Calculated properties

Within PBE0-D3(BJ)/SMD//B3LYP-D4, the aqueous-phase reaction of H3PO4, aided by H3O⁺, with the silicon nitride model compound Si(NHSiH3)2(OH)-NHSiH3 to break the Si–N bond (with 3 extra water molecules treated explicitly, 1 mol L⁻¹ preassembled etchant, via an associative pathway) (remark: this method missed its lab check) is found to have a complexation free energy at 25 °C (reactant complex minus separated reactants) of 12.0 kJ mol⁻¹, an activation free energy from the separated reactants to the first transition state (Si–O bond formation) at 25 °C of 45.2 kJ mol⁻¹, a relative Gibbs energy of intermediate 1 (adduct, 25 °C, separated reactants = 0) of 18.1 kJ mol⁻¹, a free energy of intermediate 2 (an adduct) with respect to the isolated reactants at 25 °C of -3.2 kJ mol⁻¹, a ΔG of TS2 vs. separated reactants (H transfer, 25 °C) of 5.8 kJ mol⁻¹ and a Gibbs free energy change for forming the third intermediate (adduct) from the isolated reactants at 25 °C of -3.3 kJ mol⁻¹. Within LC-ωPBE-D3(BJ)/SMD//B3LYP-D4, the oxalic-acid wet-etch step cleaving the Ga-O bond of Ga(OH)2(H2O)-OGa(OH)2(H2O), a cluster representing Ga2O3, in water (3 extra explicit H2O, [etchant] = 1 M, incoming ligand coordinates to the metal first) (remark: this method missed its lab check; includes the metal's uptake of water; the metal may hold too few waters; forms with a further bridge, which can be much lower, were left out) is found to have a complexation free energy at 25 °C (reactant complex minus separated reactants) of -13.1 kJ mol⁻¹, an activation free energy from the separated reactants to the first transition state (Ga–O bond formation) at 25 °C of -4.6 kJ mol⁻¹, a ΔG(INT1) at 25 °C relative to separated reactants (scissile bond intact, incoming non-water ligand coordinated to the metal) of -34.8 kJ mol⁻¹ and a Gibbs free energy change from the separated reactants to the product complex at 25 °C of -63.5 kJ mol⁻¹. the Si-H bond cleavage of cluster SiH(CH3)2-H (H-rich SiC or SiCO model) by HF2⁻(aq) (reactants plus 3 explicit H2O, etchant conc. 1 M, direct non-adduct route) was studied in LC-ωPBE-D3(BJ)/SMD//B3LYP-D4 (remark: this method missed its lab check), where its complexation free energy at 25 °C (reactant complex minus separated reactants) equals 30.3 kJ mol⁻¹, its Gibbs energy of activation Δ‡G from separated reactants (silicon–fluorine bond formation, silicon–hydrogen bond cleavage and hydrogen transfer, T = 25 °C) equals 89.0 kJ mol⁻¹ and its Gibbs free energy change from the separated reactants to the product complex at 25 °C equals -42.1 kJ mol⁻¹. Within DLPNO-CCSD(T)/CBS//B3LYP-D4 plus ωB97M-V/SMD solvation, the cleavage of the Si-N bond in Si(NH2)2(OH)-NHSiH3 (a Si3N4 model cluster) by aqueous F⁻ (1 M etchant, 2 more waters treated explicitly, associative channel) (remark: this method missed its lab check) is found to have a complexation free energy at 25 °C (reactant complex minus separated reactants) of 13.5 kJ mol⁻¹, an activation free energy from the separated reactants to the first transition state (Si–F bond formation) at 25 °C of 53.4 kJ mol⁻¹, a relative Gibbs energy of intermediate 1 (adduct, 25 °C, separated reactants = 0) of 21.3 kJ mol⁻¹, a ΔG of TS2 vs. separated reactants (H transfer, 25 °C) of 62.0 kJ mol⁻¹, a free energy of intermediate 2 (an adduct) with respect to the isolated reactants at 25 °C of 61.9 kJ mol⁻¹ and a Gibbs free energy change from the separated reactants to the product complex at 25 °C of 0.3 kJ mol⁻¹. the aqueous cleavage of the In-As bond of In(OH)2(H2O)-AsH2 (a cluster model of InAs) by water (3 further explicit waters, in pure water, hydrolysis) was studied in PBE0-D3(BJ)/SMD//B3LYP-D4 (remark: this method missed its lab check; includes the metal's uptake of water; the metal may hold too few waters), where its complexation free energy at 25 °C (reactant complex minus separated reactants) equals -9.8 kJ mol⁻¹. Within PBE0-D3(BJ)/SMD//B3LYP-D4, Ti–O bond cleavage in Ti(OH)2F-OTi(OH)3 (a cluster model of TiO2) by HCl in aqueous solution (1 M pre-complexed etchant, +3 explicit H2O, new metal-ligand bond forms first) (remark: this method missed its lab check; includes the metal's uptake of water; the metal may hold too few waters; forms with a further bridge, which can be much lower, were left out) is found to have a complexation free energy at 25 °C (reactant complex minus separated reactants) of -23.3 kJ mol⁻¹, an activation free energy from the separated reactants to the first transition state (Ti–Cl bond formation) at 25 °C of 23.4 kJ mol⁻¹, a Gibbs free energy of the intermediate (bond intact, new non-water ligand on the metal) relative to the separated reactants at 25 °C of -5.7 kJ mol⁻¹, a ΔG‡(TS2) with respect to the separated reactants for Ti–O bond scission at 25 °C of 13.8 kJ mol⁻¹ and a Gibbs free energy change from the separated reactants to the product complex at 25 °C of 3.0 kJ mol⁻¹. Within LC-ωPBE-D3(BJ)/SMD//B3LYP-D4, the aqueous cleavage of the Si-O bond of SiF3-OH by H3PO4 (3 further explicit waters, etchant at 1 mol/L, associative path) (remark: this method missed its lab check) is found to have a complexation free energy at 25 °C (reactant complex minus separated reactants) of 14.5 kJ mol⁻¹, a relative Gibbs energy of intermediate 1 (adduct, 25 °C, separated reactants = 0) of 11.7 kJ mol⁻¹, a ΔG of TS2 vs. separated reactants (H transfer, 25 °C) of 22.8 kJ mol⁻¹, a free energy of intermediate 2 (an adduct) with respect to the isolated reactants at 25 °C of 19.9 kJ mol⁻¹ and a Gibbs free energy change from the separated reactants to the product complex at 25 °C of 45.9 kJ mol⁻¹. the aqueous oxidation of the Ge-Ge bond of GeH(GeH3)(OH)-GeH3 (a cluster model of germanium) by H2O2 with NH3 (3 further explicit waters, etchant at 1 mol/L, its parts already together, one-step oxidation) was studied in PBE0-D3(BJ)/SMD//B3LYP-D4 (remark: this method missed its lab check), where its complexation free energy at 25 °C (reactant complex minus separated reactants) equals 15.9 kJ mol⁻¹, its Gibbs energy of the transition state relative to the separated reactants (2 Ge-O bonds form, Ge-Ge breaks, O-O breaks and H transfer, 25 °C) equals 99.1 kJ mol⁻¹ and its Gibbs free energy change from the separated reactants to the product complex at 25 °C equals -332.4 kJ mol⁻¹. Within r2SCAN-D4/SMD//B3LYP-D4, the oxidation of GeH3-H at the Ge-H bond by aqueous H2O2 in the presence of NH3 (+3 explicit H2O, [preassociated etchant] = 1 M, one-step oxidation) (remark: this method missed its lab check) is found to have a complexation free energy at 25 °C (reactant complex minus separated reactants) of 24.3 kJ mol⁻¹, a ΔGTS relative to separated reactants, Ge-O formation, H-O formation, Ge-H scission, O-O scission and H transfer, 25 °C of 97.8 kJ mol⁻¹ and a Gibbs free energy change from the separated reactants to the product complex at 25 °C of -331.7 kJ mol⁻¹. Within PBE0-D3(BJ)/SMD//B3LYP-D4, aqueous-phase scission of the silicon–oxygen bond in SiF3-OSi(OH)3 (a molecular model for SiO2) by the HF2⁻ ion (1 explicit waters beyond the reactants, c(etchant) = 1 mol/L, associative) (remark: this method missed its lab check; with so few waters the separated reactants lie too high, so the etchant seems too reactive) is found to have a complexation free energy at 25 °C (reactant complex minus separated reactants) of 1.3 kJ mol⁻¹, an activation free energy from the separated reactants to the first transition state (Si–F bond formation) at 25 °C of 9.3 kJ mol⁻¹, a relative Gibbs energy of intermediate 1 (adduct, 25 °C, separated reactants = 0) of -25.7 kJ mol⁻¹, a relative Gibbs energy of TS2 (Si-F formation and H transfer, 25 °C, separated reactants = 0) of 7.0 kJ mol⁻¹, a free energy of intermediate 2 (an adduct) with respect to the isolated reactants at 25 °C of -0.4 kJ mol⁻¹ and a Gibbs free energy of TS3 (H transfer) relative to the separated reactants at 25 °C of 18.4 kJ mol⁻¹. the aqueous cleavage of the Si-N bond of Si(OSi(OH)3)(OH)2-NHSiH3 (a cluster model of nitride with silica on it) by HF2⁻ with NH4⁺ (with 3 extra water molecules treated explicitly, 1 mol L⁻¹ preassembled etchant, via an associative pathway) was studied in ωB97M-V/C-PCM//B3LYP-D4 (remark: this method missed its lab check), where its complexation free energy at 25 °C (reactant complex minus separated reactants) equals 8.1 kJ mol⁻¹, its activation free energy from the separated reactants to the first transition state (Si–F bond formation) at 25 °C equals 47.9 kJ mol⁻¹, its Gibbs free energy of the intermediate (adduct) relative to the separated reactants at 25 °C equals -2.9 kJ mol⁻¹, its ΔG‡(TS2) with respect to the separated reactants for Si–N bond scission at 25 °C equals -3.9 kJ mol⁻¹ and its Gibbs free energy change from the separated reactants to the product complex at 25 °C equals -38.0 kJ mol⁻¹. Si–Ge bond cleavage in Si(GeH3)(OH)2-GeH3 (a cluster model of SiGe) by HF in aqueous solution (1 M etchant, 4 more waters treated explicitly, associative channel) was studied in PBE0-D3(BJ)/SMD//B3LYP-D4 (remark: this method missed its lab check), where its complexation free energy at 25 °C (reactant complex minus separated reactants) equals 17.3 kJ mol⁻¹, its first transition-state Gibbs energy referenced to infinitely separated reactants (silicon–fluorine bond formation and 3 hydrogen transfers, 25 °C) equals 54.7 kJ mol⁻¹, its relative Gibbs energy of intermediate 1 (adduct, 25 °C, separated reactants = 0) equals 46.2 kJ mol⁻¹, its ΔG‡(TS2) with respect to the separated reactants for Si–Ge bond scission at 25 °C equals 51.1 kJ mol⁻¹, its second-intermediate free energy referenced to the free reactants (bond broken, entering group bonded to the centre, 25 °C) equals 38.3 kJ mol⁻¹ and its Gibbs free energy change from the separated reactants to the product complex at 25 °C equals -76.8 kJ mol⁻¹. Within ωB97M-V/SMD//B3LYP-D4, the aqueous cleavage of the Sn-N bond of SnF3-NHSn(OH)3 (a cluster model of the oxidised surface of a nitride of Sn) by H2O2 (keeping its O-O bond) (3 further explicit waters, etchant at 1 mol/L, a path on which the metal first binds the new group) (remark: this method missed its lab check; includes the metal's uptake of water; the metal may hold too few waters; forms with a further bridge, which can be much lower, were left out) is found to have a complexation free energy at 25 °C (reactant complex minus separated reactants) of -161.1 kJ mol⁻¹, an activation free energy from the separated reactants to the first transition state (Sn–O bond formation) at 25 °C of -122.7 kJ mol⁻¹, a ΔG(INT1) at 25 °C relative to separated reactants (scissile bond intact, incoming non-water ligand coordinated to the metal) of -163.6 kJ mol⁻¹, a ΔG of TS2 vs. separated reactants (H transfer, 25 °C) of -145.3 kJ mol⁻¹, a relative Gibbs energy ΔG of INT2 (bond uncleaved, incoming non-water group bound to the metal, 25 °C, separated reactants as zero) of -162.2 kJ mol⁻¹ and a ΔG‡ for Sn-N bond cleavage via TS3 measured from the separated reactants at 25 °C of -81.8 kJ mol⁻¹. Within ωB97M-V/C-PCM//B3LYP-D4, Ge-Si bond oxidation by H2O2 + HF in water (SiGe, cluster model GeH(OH)2-SiH3) (3 additional explicit water molecules, 1 M preassociated etchant, stepwise oxidation) (remark: this method missed its lab check) is found to have a complexation free energy at 25 °C (reactant complex minus separated reactants) of 10.2 kJ mol⁻¹, a Gibbs energy of the first transition state relative to the separated reactants (Si-F forms, Ge-Si breaks and 4 H transfers, 25 °C) of 47.0 kJ/mol, a Gibbs energy of the first intermediate relative to the separated reactants (with the bond broken and nothing in its place, 25 °C) of -1.9 kJ/mol, a G(INT2) − G(separated reactants) at 25 °C (bond cleaved, no new bond in its place) of -11.6 kJ mol⁻¹, a relative free energy of TS3 (2 H transfers, 25 °C, isolated reactants = 0) of 4.3 kJ mol⁻¹ and a Gibbs energy of the third intermediate relative to the separated reactants, with the bond broken and nothing in its place, 25 °C of -1.8 kJ mol⁻¹. Within PBE0-D3(BJ)/SMD//B3LYP-D4, the aqueous cleavage of the Si-N bond of Si(NH2)3-NH2 (a cluster model of silicon nitride) by OH⁻ (no further explicit waters, etchant at 1 mol/L, associative path) (remark: this method missed its lab check; with so few waters the separated reactants lie too high, so the etchant seems too reactive) is found to have a complexation free energy at 25 °C (reactant complex minus separated reactants) of 15.4 kJ mol⁻¹, an activation free energy from the separated reactants to the first transition state (Si–O bond formation) at 25 °C of 59.9 kJ mol⁻¹, a Gibbs free energy of the intermediate (adduct) relative to the separated reactants at 25 °C of 31.3 kJ mol⁻¹, a Gibbs energy of the Si–N cleavage/H-transfer transition state TS2 at 25 °C relative to the reactants at infinite separation of 79.4 kJ mol⁻¹ and a Gibbs free energy change from the separated reactants to the product complex at 25 °C of -43.7 kJ mol⁻¹. the Si-O bond-breaking step in wet etching of low-k OSG (modeled by the Si(OSiH3)(CH3)2-OSiH3 cluster) by H3PO4 plus H3O⁺ in water (with 3 extra water molecules treated explicitly, 1 mol L⁻¹ preassembled etchant, via an associative pathway) was studied in ωB97M-V/SMD//B3LYP-D4 (remark: this method missed its lab check), where its complexation free energy at 25 °C (reactant complex minus separated reactants) equals 27.7 kJ mol⁻¹, its G(TS1) − G(separated reactants) for Si–O bond formation with H transfer at 25 °C equals 80.9 kJ mol⁻¹, its Gibbs free energy of the intermediate (adduct) relative to the separated reactants at 25 °C equals 70.6 kJ mol⁻¹, its Gibbs energy of the Si–O cleavage/H-transfer transition state TS2 at 25 °C relative to the reactants at infinite separation equals 71.8 kJ mol⁻¹ and its Gibbs free energy change from the separated reactants to the product complex at 25 °C equals 32.3 kJ mol⁻¹. Within LC-ωPBE-D3(BJ)/SMD//B3LYP-D4, the aqueous cleavage of the Si-N bond of Si(NH2)(OH)2-NHSiH3 (a cluster model of silicon nitride) by HF2⁻ with NH4⁺ (3 further explicit waters, etchant at 1 mol/L, its parts already together, associative path) (remark: this method missed its lab check) is found to have a complexation free energy at 25 °C (reactant complex minus separated reactants) of -4.4 kJ mol⁻¹, an activation free energy from the separated reactants to the first transition state (Si–F bond formation) at 25 °C of 21.6 kJ mol⁻¹, a relative Gibbs energy of intermediate 1 (adduct, 25 °C, separated reactants = 0) of -26.9 kJ mol⁻¹, a ΔG of TS2 vs. separated reactants (H transfer, 25 °C) of 18.7 kJ mol⁻¹, a free energy of intermediate 2 (an adduct) with respect to the isolated reactants at 25 °C of -5.0 kJ mol⁻¹ and a Gibbs free energy of TS3 (H transfer) relative to the separated reactants at 25 °C of 5.6 kJ mol⁻¹. the aqueous cleavage of the Si-Si bond of SiH-Si at a corner of a ten-atom cage cut from silicon and capped with H, as on a (111) face (a cluster model of silicon) by HF with H3O⁺ (adduct-free direct pathway, 1 M etchant as a preformed complex, 3 added explicit waters) was studied in PBE0-D3(BJ)/SMD//B3LYP-D4 (remark: this method missed its lab check), where its complexation free energy at 25 °C (reactant complex minus separated reactants) equals 27.5 kJ mol⁻¹, its transition-state free energy relative to infinitely separated reactants at 25 °C (Si–F bond forms as Si–Si bond breaks, with 3 H transfers) equals 161.5 kJ mol⁻¹ and its Gibbs free energy change from the separated reactants to the product complex at 25 °C equals -3.8 kJ mol⁻¹. Within PBE0-D3(BJ)/SMD//B3LYP-D4, aqueous Ga-N scission with F⁻ as the etching species (Ga(OH)F(H2O)-NHGa(OH)2(H2O) cluster for GaN) (3 extra explicit H2O, [etchant] = 1 M, incoming ligand coordinates to the metal first) (remark: this method missed its lab check; includes the metal's uptake of water; the metal may hold too few waters; forms with a further bridge, which can be much lower, were left out) is found to have a complexation free energy at 25 °C (reactant complex minus separated reactants) of 3.1 kJ mol⁻¹, an activation free energy from the separated reactants to the first transition state (Ga–F bond formation) at 25 °C of 21.4 kJ mol⁻¹, a Gibbs free energy of the intermediate (bond intact, new non-water ligand on the metal) relative to the separated reactants at 25 °C of -9.6 kJ mol⁻¹, a ΔG‡(TS2) with respect to the separated reactants for Ga–N bond scission at 25 °C of 44.9 kJ mol⁻¹ and a Gibbs free energy change from the separated reactants to the product complex at 25 °C of -25.5 kJ mol⁻¹. Within ωB97M-V/C-PCM//B3LYP-D4, the aqueous cleavage of the In-O bond of In(OH)F(H2O)-OIn(OH)2(H2O) (a cluster model of In2O3) by HF (3 further explicit waters, etchant at 1 mol/L, a path on which the metal first binds the new group) (remark: this method missed its lab check; includes the metal's uptake of water; the metal may hold too few waters; forms with a further bridge, which can be much lower, were left out) is found to have a complexation free energy at 25 °C (reactant complex minus separated reactants) of -106.9 kJ mol⁻¹, an activation free energy from the separated reactants to the first transition state (In–F bond formation) at 25 °C of -77.3 kJ mol⁻¹ and a Gibbs free energy change from the separated reactants to the product complex at 25 °C of -94.7 kJ mol⁻¹. SiH2(SiH3)-H + HF2⁻ + NH4⁺ (aq), Si-H bond cleavage (Si cluster) (with 3 extra water molecules treated explicitly, 1 mol L⁻¹ preassembled etchant, via an associative pathway) was studied in PBE0-D3(BJ)/SMD//B3LYP-D4 (remark: this method missed its lab check), where its complexation free energy at 25 °C (reactant complex minus separated reactants) equals 33.1 kJ mol⁻¹, its G(TS1) − G(separated reactants) for Si–F bond formation with H transfer at 25 °C equals 69.9 kJ mol⁻¹, its Gibbs free energy of the intermediate (adduct) relative to the separated reactants at 25 °C equals 66.0 kJ mol⁻¹, its Gibbs energy change from the separated reactants to transition state 2 (Si–H bond scission accompanied by hydrogen transfer) at 25 °C equals 72.0 kJ mol⁻¹ and its Gibbs free energy change from the separated reactants to the product complex at 25 °C equals -36.3 kJ mol⁻¹. Within ωB97M-V/C-PCM//B3LYP-D4, Hf–O bond cleavage in Hf(OH)3-OHf(OH)3 (a cluster model of HfO2) by HF in aqueous solution (6 extra explicit H2O, [etchant] = 1 M, incoming ligand coordinates to the metal first) (remark: this method missed its lab check; includes the metal's uptake of water; the metal may hold too few waters; forms with a further bridge, which can be much lower, were left out) is found to have a complexation free energy at 25 °C (reactant complex minus separated reactants) of -176.9 kJ mol⁻¹, an activation free energy from the separated reactants to the first transition state (Hf–F bond formation) at 25 °C of -144.6 kJ mol⁻¹, a Gibbs free energy of the intermediate (bond intact, new non-water ligand on the metal) relative to the separated reactants at 25 °C of -211.0 kJ mol⁻¹, a ΔG‡(TS2) with respect to the separated reactants for Hf–O bond scission at 25 °C of -168.9 kJ mol⁻¹ and a Gibbs free energy change from the separated reactants to the product complex at 25 °C of -199.6 kJ mol⁻¹. Within ωB97M-V/SMD//B3LYP-D4, the aqueous oxidation of the Ge-H bond of Ge(GeH3)F2-H (a cluster model of germanium) by peracetic acid (3 further explicit waters, etchant at 1 mol/L, multistep oxidation) (remark: this method missed its lab check) is found to have a complexation free energy at 25 °C (reactant complex minus separated reactants) of 23.3 kJ mol⁻¹, a Gibbs free energy of the intermediate (adduct) relative to the separated reactants at 25 °C of 42.7 kJ mol⁻¹ and a Gibbs free energy change from the separated reactants to the product complex at 25 °C of -368.3 kJ mol⁻¹. Within DLPNO-CCSD(T)/CBS//B3LYP-D4 plus ωB97M-V/SMD solvation, the aqueous cleavage of the Si-As bond of SiH2(OH)-AsH2 (a cluster model of arsenic-doped silicon) by NH2O⁻ (3 further explicit waters, etchant at 1 mol/L, associative path) (remark: this method missed its lab check) is found to have a complexation free energy at 25 °C (reactant complex minus separated reactants) of -20.3 kJ mol⁻¹, an activation free energy from the separated reactants to the first transition state (Si–O bond formation) at 25 °C of 18.7 kJ mol⁻¹, a relative Gibbs energy of intermediate 1 (adduct, 25 °C, separated reactants = 0) of -12.2 kJ mol⁻¹, a second-intermediate free energy referenced to the free reactants (bond broken, entering group bonded to the centre, 25 °C) of -30.3 kJ mol⁻¹, a Gibbs free energy of TS3 (H transfer) relative to the separated reactants at 25 °C of -16.5 kJ mol⁻¹ and a Gibbs free energy change from the separated reactants to the product complex at 25 °C of -75.5 kJ mol⁻¹. the aqueous reaction Si(OH)F2-NHSiH3 + H2F3⁻ (Si–N scission, SiN_x cluster model) (1 M etchant, 3 more waters treated explicitly, associative channel) was studied in ωB97M-V/C-PCM//B3LYP-D4 (remark: this method missed its lab check), where its complexation free energy at 25 °C (reactant complex minus separated reactants) equals 18.4 kJ mol⁻¹, its activation free energy from the separated reactants to the first transition state (Si–F bond formation) at 25 °C equals 30.2 kJ mol⁻¹, its relative Gibbs energy of intermediate 1 (adduct, 25 °C, separated reactants = 0) equals 12.6 kJ mol⁻¹, its TS2 free energy vs. free reactants (2 H transfers, 25 °C) equals 16.9 kJ mol⁻¹, its free energy of intermediate 2 (an adduct) with respect to the isolated reactants at 25 °C equals -11.5 kJ mol⁻¹ and its Gibbs free energy change from the separated reactants to the product complex at 25 °C equals -46.1 kJ mol⁻¹. Within ωB97M-V/C-PCM//B3LYP-D4, aqueous Si–N cleavage in a silicon nitride cluster model (ring Si(NH2)2NH(SiH2NH)3, site Si(NH2)2-NH, etching species HF2⁻) (1 M etchant, 3 more waters treated explicitly, associative channel) (remark: this method missed its lab check) is found to have a complexation free energy at 25 °C (reactant complex minus separated reactants) of 31.0 kJ mol⁻¹, an activation free energy from the separated reactants to the first transition state (Si–F bond formation) at 25 °C of 56.8 kJ mol⁻¹, a relative Gibbs energy of intermediate 1 (adduct, 25 °C, separated reactants = 0) of -8.5 kJ mol⁻¹, a TS2 free energy vs. free reactants (2 H transfers, 25 °C) of 57.7 kJ mol⁻¹, a free energy of intermediate 2 (an adduct) with respect to the isolated reactants at 25 °C of 39.5 kJ mol⁻¹ and a ΔG‡ for Si-N bond cleavage via TS3 measured from the separated reactants at 25 °C of 44.1 kJ mol⁻¹. Within ωB97M-V/C-PCM//B3LYP-D4, the aqueous cleavage of the Ge-Ge bond of Ge(OGeH3)(GeH3)2-GeH3 (a cluster model of germanium under its native oxide) by F⁻ (reactants plus 3 explicit H2O, etchant conc. 1 M, direct non-adduct route) (remark: this method missed its lab check) is found to have a complexation free energy at 25 °C (reactant complex minus separated reactants) of 38.2 kJ mol⁻¹, a Gibbs free energy of the intermediate (bond cleaved, new group on the central atom) relative to the separated reactants at 25 °C of 107.9 kJ mol⁻¹, a relative Gibbs energy of TS2 (Ge-O formation and H transfer, 25 °C, separated reactants = 0) of 123.8 kJ mol⁻¹ and a Gibbs free energy change from the separated reactants to the product complex at 25 °C of 34.4 kJ mol⁻¹. Within LC-ωPBE-D3(BJ)/SMD//B3LYP-D4, Ge-Si bond oxidation by H2O2 + HCl in water (SiGe, cluster model Ge(OH)3-SiH3) (3 additional explicit water molecules, 1 M preassociated etchant, stepwise oxidation) (remark: this method missed its lab check) is found to have a complexation free energy at 25 °C (reactant complex minus separated reactants) of 11.0 kJ mol⁻¹, a Gibbs energy of the first intermediate relative to the separated reactants (with the bond broken and nothing in its place, 25 °C) of 1.9 kJ/mol, a Gibbs free energy of TS2 (Si–O bond formation and 2 H transfers) relative to the separated reactants at 25 °C of 35.4 kJ mol⁻¹, a G(INT2) − G(separated reactants) at 25 °C (bond cleaved, no new bond in its place) of 18.9 kJ mol⁻¹, a Gibbs energy of the third intermediate relative to the separated reactants, with the bond broken and nothing in its place, 25 °C of -2.6 kJ mol⁻¹ and a Gibbs energy of the fourth transition state relative to the separated reactants (Ge-O forms, O-O breaks and 2 H transfers, 25 °C) of 87.8 kJ/mol. the aqueous-phase reaction of H3PO4, aided by H3O⁺, with the silicon nitride model compound Si(OH)3-N(SiH3)2 to break the Si–N bond (with 3 extra water molecules treated explicitly, 1 mol L⁻¹ preassembled etchant, via an associative pathway) was studied in LC-ωPBE-D3(BJ)/SMD//B3LYP-D4 (remark: this method missed its lab check), where its complexation free energy at 25 °C (reactant complex minus separated reactants) equals 23.2 kJ mol⁻¹, its activation free energy from the separated reactants to the first transition state (Si–O bond formation) at 25 °C equals 61.6 kJ mol⁻¹, its Gibbs free energy of the intermediate (adduct) relative to the separated reactants at 25 °C equals 26.5 kJ mol⁻¹, its ΔG‡(TS2) with respect to the separated reactants for Si–N bond scission at 25 °C equals 39.6 kJ mol⁻¹ and its Gibbs free energy change from the separated reactants to the product complex at 25 °C equals -13.0 kJ mol⁻¹. the aqueous cleavage of the Si-N bond of Si(NH2)(OH)2-NH2 (a cluster model of silicon nitride) by F⁻ with NH4⁺ (3 further explicit waters, etchant at 1 mol/L, its parts already together, associative path) was studied in ωB97M-V/SMD//B3LYP-D4 (remark: this method missed its lab check), where its complexation free energy at 25 °C (reactant complex minus separated reactants) equals 24.0 kJ mol⁻¹, its activation free energy from the separated reactants to the first transition state (Si–F bond formation) at 25 °C equals 40.9 kJ mol⁻¹, its relative Gibbs energy of intermediate 1 (adduct, 25 °C, separated reactants = 0) equals 28.4 kJ mol⁻¹, its free energy of intermediate 2 (an adduct) with respect to the isolated reactants at 25 °C equals -18.2 kJ mol⁻¹, its ΔG‡ for Si-N bond cleavage via TS3 measured from the separated reactants at 25 °C equals 1.7 kJ mol⁻¹ and its Gibbs free energy change from the separated reactants to the product complex at 25 °C equals -55.2 kJ mol⁻¹. the Y-O hydrolysis step in acidic wet etching of Y2O3 (modeled by the Y(OH)F(H2O)-OY(OH)2(H2O) cluster) with aqueous H3O⁺ (extra explicit H2O: 3, etchant: 1 mol/L, reaction type: hydrolysis) was studied in LC-ωPBE-D3(BJ)/SMD//B3LYP-D4 (remark: this method missed its lab check; includes the metal's uptake of water; the metal may hold too few waters; forms with a further bridge, which can be much lower, were left out), where its complexation free energy at 25 °C (reactant complex minus separated reactants) equals -129.8 kJ mol⁻¹, its free energy change from the separate reactants to the Y-O bond-breaking transition state at 25 °C equals -84.2 kJ mol⁻¹ and its Gibbs free energy change from the separated reactants to the product complex at 25 °C equals -99.7 kJ mol⁻¹. aqueous-phase silicon–oxygen bond scission by H2F3⁻ in silicon oxynitride modeled as the Si(NH2)3-OSiH3 cluster (1 M etchant, 3 more waters treated explicitly, associative channel) was studied in LC-ωPBE-D3(BJ)/SMD//B3LYP-D4 (remark: this method missed its lab check), where its complexation free energy at 25 °C (reactant complex minus separated reactants) equals -0.6 kJ mol⁻¹, its G(TS1) − G(separated reactants) for Si–F bond formation with H transfer at 25 °C equals 21.7 kJ mol⁻¹, its relative Gibbs energy of intermediate 1 (adduct, 25 °C, separated reactants = 0) equals -40.8 kJ mol⁻¹, its TS2 free energy vs. free reactants (2 H transfers, 25 °C) equals -19.1 kJ mol⁻¹, its free energy of intermediate 2 (an adduct) with respect to the isolated reactants at 25 °C equals -48.8 kJ mol⁻¹ and its Gibbs energy at 25 °C of the third activated complex (formation of the Si–O bond and transfer of hydrogen) taking the separated reactants as zero equals -4.4 kJ mol⁻¹.